DFT (PBEsol) gives m-ZrO₂ (space group P21/c) with substitutional Al at 6.25% of cation sites and F at 3.12% of anion sites (cell and ions relaxed to zero stress, single Zr₃₀Al₂O₆₂F₂ SQS cell) (remark: not checked against measurements) an energy referenced to the polar Pca21 structure of -49.7 meV per formula unit.
harmonic transition-state theory on rev-vdW-DF2 predicts that the bond-breaking step MoF₂* → MoF* + F* on carbon-precovered molybdenum (110), 10.7 C nm⁻² (surface cell area 1.12 nm²) (remark: this method missed its lab check on clean surfaces' barriers; the surface itself rearranges; the layer rearranges into a higher form than its reference, and a lower one may exist; the layer has a lower arrangement that the search missed; may include a further rebuilding of the surface; the saddle is mainly another motion than the bond's breaking) has a log₁₀ of the forward rate constant kf (s⁻¹) at 200 °C of 6.6, a log₁₀ of the forward rate constant kf (s⁻¹) at 300 °C of 7.7 and a log₁₀ of the forward rate constant kf (s⁻¹) at 400 °C of 8.5.
HSE06 ΔSCF on r²SCAN+rVV10 geometries predicts that an N atom (in C7H13HfN2; bonded to 2 C and Hf; accepting an H bond from O) of the adsorbed product of the step O-Hf(C5H5)(NMe2)2* + NH3 → O-Hf(C5H5)(NH2)(NMe2)* + HNMe2 (earlier: HfCp(NMe2)3 binds at O-H and loses NMe2 as HNMe2) on hydroxylated α-cristobalite SiO₂(101) (single silanols, 4.9 OH/nm²) (adsorbate coverage of 0.61 per nm²) (remark: not checked against measurements; the product may have lower forms) has a N 1s binding energy shift vs. N bound to 2 C and Hf in HfCp(NMe2)3 vapor of 0.62 eV.
r²SCAN+rVV10 on rescaled PBEsol geometries predicts that NiSi₂ (331) (fluorite structure, unreconstructed, terrace ending in a whole Si-Ni-Si layer, vicinal to (111), third lowest-energy edge termination in PBEsol at midway chemical potentials, whose least coordinated atom is Si with 4 neighbours, with 1 more Si atom per period than the crystal and its terraces would have) (remark: not checked against measurements) has a specific surface energy (chemical potentials midway between the pure elements' limits) of 1.77 J m⁻².